First-principles data

β-Ga<sub>2</sub>O<sub>3</sub>, Er<sub>Ga</sub> defect, octahedral Ga site, neutral charge state, defect concentration 1 × 10²⁰ cm⁻³
functional: PBEsol (partly with r²SCAN force constants) + T-matrix and Boltzmann transport
remark: the same calculation in r2SCAN missed its lab check
average mass-only phonon-defect scattering rate at 1.5 THz: 1.4 ns⁻¹
average mass-only phonon-defect scattering rate at 2 THz: 8.2 ns⁻¹
average mass-only phonon-defect scattering rate at 3 THz: 63 ns⁻¹
average mass-only phonon-defect scattering rate at 4 THz: 46 ns⁻¹
average mass-only phonon-defect scattering rate at 6 THz: 20 ns⁻¹

zinc-blende CdTe [F-43m], Zn on Cd's site, neutral, 1e20 defects/cm³
functional: HSE06 (partly with r²SCAN force constants) + T-matrix and Boltzmann transport
remark: the same calculation in r2SCAN missed its lab check; a lower structure may have been missed; this charge state may not be the stable one
average mass-only phonon-defect scattering rate at 0.5 THz: 0.030 ns⁻¹
average mass-only phonon-defect scattering rate at 1 THz: 1.6 ns⁻¹
average mass-only phonon-defect scattering rate at 1.5 THz: 9.9 ns⁻¹

zinc-blende InAs [F-43m], Y on In's site, neutral, 1e20 defects/cm³
functional: PBEsol (partly with r²SCAN force constants) + T-matrix and Boltzmann transport
remark: the same calculation in r2SCAN missed its lab check; the host's gap nearly or wholly closes in this functional
average mass-only phonon-defect scattering rate at 0.5 THz: 0.0040 ns⁻¹
average mass-only phonon-defect scattering rate at 1 THz: 0.12 ns⁻¹
average mass-only phonon-defect scattering rate at 1.5 THz: 2.9 ns⁻¹
average mass-only phonon-defect scattering rate at 2 THz: 3.8 ns⁻¹

wurtzite GaN [P6<sub>3</sub>mc, No. 186], Ni<sub>Ga</sub> defect, defect conc. 1E20/cm³, zero charge, 3 unpaired e⁻
functional: r²SCAN + T-matrix and Boltzmann transport
remark: this method missed its lab check; leaves out scattering by the defect's spin or reorientation
average mass-only phonon-defect scattering rate at 1 THz: 0.0011 ns⁻¹
average mass-only phonon-defect scattering rate at 1.5 THz: 0.0059 ns⁻¹
average mass-only phonon-defect scattering rate at 2 THz: 0.019 ns⁻¹
average mass-only phonon-defect scattering rate at 3 THz: 0.12 ns⁻¹
average mass-only phonon-defect scattering rate at 4 THz: 0.58 ns⁻¹
average mass-only phonon-defect scattering rate at 6 THz: 3.9 ns⁻¹

3C-SiC [F-43m, No. 216], Pd<sub>Si</sub> defect, q = +2, defect density 1×10²⁰ cm⁻³, without phonon-carrier scattering
functional: r²SCAN + T-matrix and Boltzmann transport
remark: this method missed its lab check on dopants that give free carriers
average mass-only phonon-defect scattering rate at 2 THz: 0.64 ns⁻¹
average mass-only phonon-defect scattering rate at 3 THz: 4.8 ns⁻¹
average mass-only phonon-defect scattering rate at 4 THz: 30 ns⁻¹
average mass-only phonon-defect scattering rate at 6 THz: 360 ns⁻¹
average mass-only phonon-defect scattering rate at 8 THz: 89 ns⁻¹
average mass-only phonon-defect scattering rate at 12 THz: 57 ns⁻¹

wurtzite ZnO [P63mc], Mg on Zn's site, neutral, 1e20 defects/cm³
functional: HSE06 (partly with r²SCAN force constants) + T-matrix and Boltzmann transport
remark: the same calculation in r2SCAN missed its lab check
average mass-only phonon-defect scattering rate at 1.5 THz: 0.28 ns⁻¹
average mass-only phonon-defect scattering rate at 2 THz: 0.86 ns⁻¹
average mass-only phonon-defect scattering rate at 3 THz: 6.3 ns⁻¹
average mass-only phonon-defect scattering rate at 4 THz: 21 ns⁻¹

cubic BAs, S<sub>As</sub> defect, q = +1, defect density 1×10²⁰ cm⁻³, without phonon-carrier scattering
functional: PBEsol (partly with r²SCAN force constants) + T-matrix and Boltzmann transport
remark: the same calculation in r2SCAN missed its lab check on dopants that give free carriers
average mass-only phonon-defect scattering rate at 1.5 THz: 0.078 ns⁻¹
average mass-only phonon-defect scattering rate at 2 THz: 0.25 ns⁻¹
average mass-only phonon-defect scattering rate at 3 THz: 1.3 ns⁻¹
average mass-only phonon-defect scattering rate at 4 THz: 5.7 ns⁻¹
average mass-only phonon-defect scattering rate at 6 THz: 39 ns⁻¹
average mass-only phonon-defect scattering rate at 8 THz: 44 ns⁻¹

rutile SnO2 [P42/mnm], Nb on Sn's site, charge +1, no free-carrier scattering, 1e20 defects/cm³
functional: HSE06 (partly with r²SCAN force constants) + T-matrix and Boltzmann transport
remark: the same calculation in r2SCAN missed its lab check on dopants that give free carriers; the change in the bonds probably reaches beyond the atoms calculated
average mass-only phonon-defect scattering rate at 1.5 THz: 0.038 ns⁻¹
average mass-only phonon-defect scattering rate at 2 THz: 0.14 ns⁻¹
average mass-only phonon-defect scattering rate at 3 THz: 1.1 ns⁻¹
average mass-only phonon-defect scattering rate at 4 THz: 6.9 ns⁻¹
average mass-only phonon-defect scattering rate at 6 THz: 9.7 ns⁻¹
average mass-only phonon-defect scattering rate at 8 THz: 5.5 ns⁻¹

B1 MgO, Mn<sub>Mg</sub> defect, 1 × 10^20 defects per cm^3, each with charge +2 and 3 unpaired electrons, no phonon scattering by free carriers
functional: PBEsol (partly with r²SCAN force constants) + T-matrix and Boltzmann transport
remark: the same calculation in r2SCAN missed its lab check on dopants that give free carriers; leaves out scattering by the defect's spin or reorientation
average mass-only phonon-defect scattering rate at 2 THz: 0.19 ns⁻¹
average mass-only phonon-defect scattering rate at 3 THz: 1.3 ns⁻¹
average mass-only phonon-defect scattering rate at 4 THz: 6.5 ns⁻¹
average mass-only phonon-defect scattering rate at 6 THz: 120 ns⁻¹
average mass-only phonon-defect scattering rate at 8 THz: 36 ns⁻¹
average mass-only phonon-defect scattering rate at 12 THz: 17 ns⁻¹

monoclinic HfO<sub>2</sub> [P2<sub>1</sub>/c, No. 14], H<sub>O</sub> defect, threefold-coordinated O site, +1 charge state, free-carrier scattering neglected, defect concentration 1×10²⁰ cm⁻³
functional: HSE06 (partly with r²SCAN force constants) + T-matrix and Boltzmann transport
remark: the same calculation in r2SCAN missed its lab check on dopants that give free carriers; the host's anharmonic force constants fit less well than usual
average mass-only phonon-defect scattering rate at 1.5 THz: 0.0078 ns⁻¹
average mass-only phonon-defect scattering rate at 2 THz: 0.022 ns⁻¹
average mass-only phonon-defect scattering rate at 3 THz: 0.097 ns⁻¹
average mass-only phonon-defect scattering rate at 4 THz: 0.49 ns⁻¹
average mass-only phonon-defect scattering rate at 6 THz: 6.7 ns⁻¹
average mass-only phonon-defect scattering rate at 8 THz: 24 ns⁻¹

diamond-cubic Ge, Si<sub>Ge</sub> defect, N<sub>defect</sub> = 1E+20 cm-3, zero defect charge
functional: HSE06 (partly with r²SCAN force constants) + T-matrix and Boltzmann transport
remark: the same calculation in r2SCAN missed its lab check
average mass-only phonon-defect scattering rate at 0.5 THz: 0.0039 ns⁻¹
average mass-only phonon-defect scattering rate at 1 THz: 0.064 ns⁻¹
average mass-only phonon-defect scattering rate at 1.5 THz: 0.38 ns⁻¹
average mass-only phonon-defect scattering rate at 2 THz: 2.4 ns⁻¹
average mass-only phonon-defect scattering rate at 3 THz: 15 ns⁻¹
average mass-only phonon-defect scattering rate at 4 THz: 21 ns⁻¹

bixbyite In<sub>2</sub>O<sub>3</sub>, Au<sub>In</sub> defect, In site with S<sub>6</sub> symmetry, charge state +2, free-carrier scattering neglected, defect concentration 1 × 10²⁰ cm⁻³
functional: HSE06 (partly with r²SCAN force constants) + T-matrix and Boltzmann transport
remark: the same calculation in r2SCAN missed its lab check on dopants that give free carriers
average mass-only phonon-defect scattering rate at 0.5 THz: 0.0077 ns⁻¹
average mass-only phonon-defect scattering rate at 1 THz: 0.14 ns⁻¹
average mass-only phonon-defect scattering rate at 1.5 THz: 0.91 ns⁻¹
average mass-only phonon-defect scattering rate at 2 THz: 5.1 ns⁻¹
average mass-only phonon-defect scattering rate at 3 THz: 37 ns⁻¹
average mass-only phonon-defect scattering rate at 4 THz: 27 ns⁻¹

cubic diamond (C), Li<sub>C</sub> defect, q = +1, spin moment 2 μB, Li relaxed off-site, defect density 1e20 cm⁻³, without phonon-carrier scattering
functional: PBEsol (partly with r²SCAN force constants) + T-matrix and Boltzmann transport
remark: the same calculation in r2SCAN missed its lab check on dopants that give free carriers; leaves out scattering by the defect's spin or reorientation; from a small supercell, whose images affect the defect strongly; rough, as a distortion around the defect is nearly unstable
average mass-only phonon-defect scattering rate at 4 THz: 0.0078 ns⁻¹
average mass-only phonon-defect scattering rate at 6 THz: 0.040 ns⁻¹
average mass-only phonon-defect scattering rate at 8 THz: 0.13 ns⁻¹
average mass-only phonon-defect scattering rate at 12 THz: 0.71 ns⁻¹
average mass-only phonon-defect scattering rate at 16 THz: 3.2 ns⁻¹
average mass-only phonon-defect scattering rate at 24 THz: 14 ns⁻¹

3C-GaP, F<sub>P</sub> defect, q = +2, F relaxed off-site, no electron–phonon scattering, defect density 1e20 cm⁻³
functional: HSE06 (partly with r²SCAN force constants) + T-matrix and Boltzmann transport
remark: the same calculation in r2SCAN missed its lab check on dopants that give free carriers
average mass-only phonon-defect scattering rate at 0.5 THz: 0.00026 ns⁻¹
average mass-only phonon-defect scattering rate at 1 THz: 0.0043 ns⁻¹
average mass-only phonon-defect scattering rate at 1.5 THz: 0.024 ns⁻¹
average mass-only phonon-defect scattering rate at 2 THz: 0.095 ns⁻¹
average mass-only phonon-defect scattering rate at 3 THz: 0.93 ns⁻¹

w-AlN, Cl<sub>N</sub> defect, q = +2, defect density 1×10²⁰ cm⁻³, without phonon-carrier scattering
functional: HSE06 (partly with r²SCAN force constants) + T-matrix and Boltzmann transport
remark: the same calculation in r2SCAN missed its lab check on dopants that give free carriers
average mass-only phonon-defect scattering rate at 2 THz: 0.076 ns⁻¹
average mass-only phonon-defect scattering rate at 3 THz: 0.42 ns⁻¹
average mass-only phonon-defect scattering rate at 4 THz: 1.5 ns⁻¹
average mass-only phonon-defect scattering rate at 6 THz: 13 ns⁻¹
average mass-only phonon-defect scattering rate at 8 THz: 28 ns⁻¹
average mass-only phonon-defect scattering rate at 12 THz: 19 ns⁻¹

α-Al<sub>2</sub>O<sub>3</sub>, In<sub>Al</sub> defect, q = -2, In relaxed off-site, no electron–phonon scattering, defect density 1e20 cm⁻³
functional: HSE06 (partly with r²SCAN force constants) + T-matrix and Boltzmann transport
remark: the same calculation in r2SCAN missed its lab check on dopants that give free carriers
average mass-only phonon-defect scattering rate at 2 THz: 1.1 ns⁻¹
average mass-only phonon-defect scattering rate at 3 THz: 9.2 ns⁻¹
average mass-only phonon-defect scattering rate at 4 THz: 82 ns⁻¹
average mass-only phonon-defect scattering rate at 6 THz: 150 ns⁻¹
average mass-only phonon-defect scattering rate at 8 THz: 76 ns⁻¹
average mass-only phonon-defect scattering rate at 12 THz: 41 ns⁻¹

zincblende Ge<sub>0.5</sub>Si<sub>0.5</sub>, Bi<sub>Si</sub> defect, ordered cell, defect charge +1, defect density 1e20 cm⁻³, scattering by free carriers not included
functional: PBEsol (partly with r²SCAN force constants) + T-matrix and Boltzmann transport
remark: the same calculation in r2SCAN missed its lab check on dopants that give free carriers; from a small supercell, whose images affect the defect strongly; the real, disordered material conducts heat much less well
average mass-only phonon-defect scattering rate at 0.5 THz: 0.082 ns⁻¹
average mass-only phonon-defect scattering rate at 1 THz: 2.1 ns⁻¹
average mass-only phonon-defect scattering rate at 1.5 THz: 35 ns⁻¹
average mass-only phonon-defect scattering rate at 2 THz: 190 ns⁻¹
average mass-only phonon-defect scattering rate at 3 THz: 33 ns⁻¹
average mass-only phonon-defect scattering rate at 4 THz: 36 ns⁻¹

cubic BN, As<sub>B</sub> defect, q = +2, defect density 1×10²⁰ cm⁻³, without phonon-carrier scattering
functional: r²SCAN + T-matrix and Boltzmann transport
remark: this method missed its lab check on dopants that give free carriers
average mass-only phonon-defect scattering rate at 3 THz: 0.75 ns⁻¹
average mass-only phonon-defect scattering rate at 4 THz: 3.1 ns⁻¹
average mass-only phonon-defect scattering rate at 6 THz: 41 ns⁻¹
average mass-only phonon-defect scattering rate at 8 THz: 500 ns⁻¹
average mass-only phonon-defect scattering rate at 12 THz: 100 ns⁻¹
average mass-only phonon-defect scattering rate at 16 THz: 63 ns⁻¹

ZnInGaO4 [R3m], Co on In's site, ordered model, neutral, 1e20 defects/cm³
functional: PBEsol (partly with r²SCAN force constants) + T-matrix and Boltzmann transport
remark: the same calculation in r2SCAN missed its lab check; the real, disordered material conducts heat much less well
average mass-only phonon-defect scattering rate at 0.5 THz: 0.0039 ns⁻¹
average mass-only phonon-defect scattering rate at 1 THz: 0.059 ns⁻¹
average mass-only phonon-defect scattering rate at 1.5 THz: 0.32 ns⁻¹
average mass-only phonon-defect scattering rate at 2 THz: 0.75 ns⁻¹
average mass-only phonon-defect scattering rate at 3 THz: 10 ns⁻¹
average mass-only phonon-defect scattering rate at 4 THz: 17 ns⁻¹

diamond cubic Si, In<sub>Si</sub> defect, q = -1, defect density 1×10²⁰ cm⁻³, without phonon-carrier scattering
functional: r²SCAN + T-matrix and Boltzmann transport
remark: this method missed its lab check on dopants that give free carriers
average mass-only phonon-defect scattering rate at 1 THz: 0.30 ns⁻¹
average mass-only phonon-defect scattering rate at 1.5 THz: 2.0 ns⁻¹
average mass-only phonon-defect scattering rate at 2 THz: 11 ns⁻¹
average mass-only phonon-defect scattering rate at 3 THz: 290 ns⁻¹
average mass-only phonon-defect scattering rate at 4 THz: 91 ns⁻¹
average mass-only phonon-defect scattering rate at 6 THz: 60 ns⁻¹

zinc-blende InP [F-43m], As on In's site, charge +2, no free-carrier scattering, 1e20 defects/cm³
functional: r²SCAN + T-matrix and Boltzmann transport
remark: this method missed its lab check on dopants that give free carriers
average mass-only phonon-defect scattering rate at 0.5 THz: 0.0062 ns⁻¹
average mass-only phonon-defect scattering rate at 1 THz: 0.13 ns⁻¹
average mass-only phonon-defect scattering rate at 1.5 THz: 1.1 ns⁻¹
average mass-only phonon-defect scattering rate at 2 THz: 8.3 ns⁻¹
average mass-only phonon-defect scattering rate at 3 THz: 36 ns⁻¹

zincblende GaAs [F-43m, No. 216], Cl<sub>As</sub> defect, q = +2, defect density 1×10²⁰ cm⁻³, without phonon-carrier scattering
functional: PBEsol (partly with r²SCAN force constants) + T-matrix and Boltzmann transport
remark: the same calculation in r2SCAN missed its lab check on dopants that give free carriers
average mass-only phonon-defect scattering rate at 0.5 THz: 0.0042 ns⁻¹
average mass-only phonon-defect scattering rate at 1 THz: 0.077 ns⁻¹
average mass-only phonon-defect scattering rate at 1.5 THz: 0.56 ns⁻¹
average mass-only phonon-defect scattering rate at 2 THz: 3.3 ns⁻¹
average mass-only phonon-defect scattering rate at 3 THz: 10 ns⁻¹
average mass-only phonon-defect scattering rate at 4 THz: 2.9 ns⁻¹

B3 AlP, Mo<sub>Al</sub> defect, 1 × 10^20 defects per cm^3, each with charge +1 and 2 unpaired electrons, no phonon scattering by free carriers
functional: PBEsol (partly with r²SCAN force constants) + T-matrix and Boltzmann transport
remark: the same calculation in r2SCAN missed its lab check on dopants that give free carriers; leaves out scattering by the defect's spin or reorientation
average mass-only phonon-defect scattering rate at 1 THz: 0.33 ns⁻¹
average mass-only phonon-defect scattering rate at 1.5 THz: 2.6 ns⁻¹
average mass-only phonon-defect scattering rate at 2 THz: 18 ns⁻¹
average mass-only phonon-defect scattering rate at 3 THz: 120 ns⁻¹
average mass-only phonon-defect scattering rate at 4 THz: 48 ns⁻¹
average mass-only phonon-defect scattering rate at 6 THz: 35 ns⁻¹

zincblende AlAs [F-43m, No. 216], P<sub>Al</sub> defect, q = +2, defect density 1×10²⁰ cm⁻³, without phonon-carrier scattering
functional: r²SCAN + T-matrix and Boltzmann transport
remark: this method missed its lab check on dopants that give free carriers
average mass-only phonon-defect scattering rate at 0.5 THz: 4.4e-05 ns⁻¹
average mass-only phonon-defect scattering rate at 1 THz: 0.00080 ns⁻¹
average mass-only phonon-defect scattering rate at 1.5 THz: 0.0050 ns⁻¹
average mass-only phonon-defect scattering rate at 2 THz: 0.023 ns⁻¹
average mass-only phonon-defect scattering rate at 3 THz: 0.24 ns⁻¹
average mass-only phonon-defect scattering rate at 4 THz: 0.21 ns⁻¹